SrCdSbH (P3m1, No. 156) was studied in DFT-HSE06, where its energy of formation equals -0.60 eV per atom.
Within SevenNet-l3i5 (machine-learned potential), MgCdO2 (C2/c, No. 15) is found to have an energy of formation of -1.67 eV per atom.
BaAuSeF (P4/nmm) was studied in PET-MAD-S 1.6 (machine-learned potential), where its energy of formation equals -2.14 eV per atom.
Ge3Si2C (I-4m2, No. 119) was studied in DFT-PBEsol, where its energy of formation equals 0.38 eV per atom.
Ni2GeSi (Pmc2_1, No. 26) was studied in OFR2, where its energy of formation equals -0.39 eV per atom.
iodine bromide (P2_1/c, No. 14) was studied in vdW-DF-cx (remark: doubtful: it includes the strain energy of another functional's geometry), where its energy of formation equals -0.45 eV per atom. Experimentally, IBr (Cmc21) has a formation enthalpy of -10.5 kJ/mol (298 K).
Ca4SeTe3 (Cmmm, No. 65) was studied in rev-vdW-DF2 (remark: doubtful: it includes the strain energy of another functional's geometry), where its energy of formation equals -1.79 eV per atom.
SiGe (P-3m1, No. 164) was studied in RPA@r2SCAN, where its energy of formation equals 0.02 eV per atom.
Mn3Fe2RuNi3Ga3 (Imm2) was studied in DFT-HSE06 (remark: doubtful), where its energy of formation equals -0.25 eV per atom.
Within DFT-HSE06, BeCdPo2 (Pmn2_1, No. 31) is found to have an energy of formation of -0.26 eV per atom.
Within DFT (LDA), SiBiS3 (P-31m, No. 162) is found to have an energy of formation of -0.55 eV per atom.
Within PET-OMat-S (machine-learned potential), La2YFeRu2Si6 (C2, No. 5) is found to have an energy of formation of -0.70 eV per atom.
Within LAK, LaIrSiN (P4/nmm) is found to have an energy of formation of -1.42 eV per atom.
ZrRuNiZn (F-43m, No. 216) was studied in DFT-HSE06, where its energy of formation equals -0.46 eV per atom.
ZnLaAg2 (R-3m, No. 166) was studied in SCAN+rVV10, where its energy of formation equals -0.25 eV per atom.
K3BrCl2F6 (C2/m, No. 12) was studied in DFT-HSE06, where its energy of formation equals -1.75 eV per atom.
Within r2SCAN+SOC, Sn4AsI2Br3 (C2/m, No. 12) (remark: doubtful: it includes the strain energy of another functional's geometry) is found to have an energy of formation of -0.58 eV per atom.
Within DFT-r2SCAN, NbMo2Cu (P4/mmm) is found to have an energy of formation of 0.15 eV per atom.
Within PET-OMAD-S (machine-learned potential), InBPAs (Pmm2, No. 25) is found to have an energy of formation of 0.10 eV per atom.
Ni2SnSb (P-6m2, No. 187) was studied in PET-OMat-S (machine-learned potential), where its energy of formation equals -0.28 eV per atom.
Within SevenNet-0 (machine-learned potential), ScNi4Zn (F-43m, No. 216) is found to have an energy of formation of -0.40 eV per atom.
VRh7 (Fm-3m) was studied in DFT-HSE06, where its energy of formation equals -0.22 eV per atom.
Ba4SeS5 (Cm, No. 8) was studied in OFR2, where its energy of formation equals -1.77 eV per atom.
Within r2SCAN+D3(BJ), AuAlSe2 (I-42d, No. 122) is found to have an energy of formation of -0.54 eV per atom.